DFT results

Task: estimate the HSE06@PBE result for Al2BP3 [P3m1].
Answer: calculated E_gap 1.73 eV

Task: estimate the PET-MAD-S 1.6 (machine-learned potential) result for WMoC [R3m].
Answer: C44 89.35 GPa, Hill-averaged Poisson ratio 0.341, longitudinal wave speed c_L in a polycrystal 5.780 km s⁻¹, polycrystalline shear wave velocity 2.840 km s⁻¹ and elastic Debye temperature θ_D 411.7 K